{"compound": "P substituting for Sc at the Σ3 (112)[1-10] symmetric tilt grain boundary in L12 Al3Sc", "system": "0.61 solute atoms per nm²", "method": "r2SCAN", "closest P-Sc approach [angstrom]": 2.70, "closest P-Al approach [angstrom]": 2.74, "QTAIM (Bader) atomic charge of the P solute [e]": -1.72, "grain boundary expansion relative to the clean boundary, measured along the boundary normal [angstrom]": 0.01}